DFT results

Compound; Symmetry; System; Functional; Result
NaSbF6; Fm-3m; -; r²SCAN; calculated lowest direct bandgap 6.32 eV
YPt6B2; R-3m, #166; -; r²SCAN; net spin moment 0.00 μ_B/atom
Ga3InSb4 subjected to a strain of −2%; -; -; golden rule with model ε(q) on k·p from HSE with spin-orbit coupling, exact exchange interpolated by composition; base-10 logarithm of the direct hole Auger coefficient -27.40 cm⁶/s
fluorine on the Si(111) surface strained by +0.6%; -; -; HSE06; "IP 7.05 eV; electron affinity 5.97 eV"
HfAu3; P6_3/mmc, #194; -; r²SCAN; formation energy per atom -0.41 eV/atom
PtB; P6_3/mmc, #194; (20-21) face; PBE; specific surface energy 0.50 J m⁻²
LuCo2Tl; Pmma, #51; -; r²SCAN; average volume per atom 17.8 A^3/atom
AlAsO4; R32, #155; -; HSE06; calculated lowest direct bandgap 5.29 eV